{"formula": "Ce2Y2CI5", "sg": "C2/m", "xc": "r2SCAN+rVV10", "theoretical band gap with spin-orbit coupling [eV]": 0.00}
{"formula": "O8P2PuRb2", "sg": "#147", "xc": "DFT (r2SCAN)", "theoretical band gap [eV]": 1.40}